According to LAK on r2SCAN geometries, BAs (space group F-43m) doped with Si to 2.3×10²¹ cm⁻³ (6.25% substitution of As) (periodically doped with neutral impurities, r2SCAN cell parameters from before doping, excluding SOC) (remark: the same calculation in HSE06 missed its lab check) has a free-hole optical mass m_opt of 0.397 m0 and a Drude plasma frequency of 2.81 eV.

According to r2SCAN, F-43m AlAs containing 3.4×10²⁰ cm⁻³ of Mg_Al defects (1.56% of Al sites) (periodically doped with neutral impurities, r2SCAN cell parameters from before doping, excluding SOC) (remark: the same calculation in HSE06 missed its lab check) has a free-hole optical mass m_opt of 0.595 m0 and a Drude plasma frequency of 0.889 eV.

According to HSE06 on r2SCAN geometries, beryllium-doped silicon (Fd-3m) with a substitutional dopant concentration of 7.7×10²⁰ cm⁻³ (1.56 at.%) (periodically doped with neutral impurities, r2SCAN cell parameters from before doping, excluding SOC) (remark: this method missed its lab check) has a free-hole optical mass m_opt of 0.401 m0 and a Drude plasma frequency of 2.31 eV.

According to r2SCAN, InAlP2 (P-4m2) with a substitutional Zn concentration of 3.4×10²⁰/cm³ (3.12% of Al lattice sites) (ordered alloy, neutral dopants in a periodic supercell, undoped r2SCAN lattice parameters, without SOC) (remark: the same calculation in HSE06 missed its lab check) has a free-hole optical mass m_opt of 0.596 m0 and a Drude plasma frequency of 0.887 eV.

At the r2SCAN on r2SCAN+rVV10 geometries level, 2H-MoS2 (space group P63/mmc) with As replacing 1.56% of the S atoms (5.8×10²⁰ cm⁻³) (neutral dopants periodically arranged in the layered bulk, cell fixed to the undoped r2SCAN+rVV10 one, spin-orbit interaction omitted) (remark: the same calculation in HSE06 missed its lab check) shows a free-hole optical mass m_opt of 0.887 m0 and a Drude plasma frequency of 0.946 eV.

According to LAK on r2SCAN+rVV10 geometries, γ-InSe in space group R3m with P on 6.25% of its Se sites, N(P) = 1.1×10²¹ cm⁻³ (bulk, neutral dopants in a periodic supercell, site with 3 In neighbors below the layer midplane (along z), pristine r2SCAN+rVV10 lattice constants, 3m site symmetry, SOC neglected) (remark: the same calculation in HSE06 missed its lab check; another form is close in energy, and other methods may prefer it; the mass is rough, as the band is strongly mixed) has a free-hole optical mass m_opt of 0.695 m0 and a Drude plasma frequency of 1.45 eV.

According to TASK on r2SCAN geometries, BAs (space group F-43m) doped with Be to 2.3×10²¹ cm⁻³ (6.25% substitution of B) (periodically doped with neutral impurities, r2SCAN cell parameters from before doping, excluding SOC) (remark: the same calculation in HSE06 missed its lab check) has a free-hole optical mass m_opt of 0.350 m0 and a Drude plasma frequency of 3.00 eV.

At the HSE06 on r2SCAN geometries level, BAs (space group F-43m) doped with Mg to 2.3×10²¹ cm⁻³ (6.25% substitution of B) (periodically doped with neutral impurities, r2SCAN cell parameters from before doping, excluding SOC) (remark: this method missed its lab check; the mass is rough, as the band is strongly mixed) shows a free-hole optical mass m_opt of 0.422 m0 and a Drude plasma frequency of 2.73 eV.

According to TASK on r2SCAN geometries, zinc-doped silicon (Fd-3m) with a substitutional dopant concentration of 7.7×10²⁰ cm⁻³ (1.56 at.%) (periodically doped with neutral impurities, r2SCAN cell parameters from before doping, excluding SOC) (remark: the same calculation in HSE06 missed its lab check; the band is ill-defined at some k-points; the mass is rough, as the band is strongly mixed) has a free-hole optical mass m_opt of 0.398 m0 and a Drude plasma frequency of 2.32 eV.